Simulation summary

With rev-vdW-DF2, we obtain for Ir(100) with one top-layer Ir atom replaced by Rh (remark: the real surface reconstructs, unlike this one) a height of the rhodium atom over the uppermost atoms of the pristine surface of 0.03 Å, a distance of Rh from the ideal lattice position of 0.03 Å, a d$_{min}$(Rh–Ir) of 2.67 Å, a Rh Bader charge of 0.06 e and a max. host atom displacement of 0.02 Å.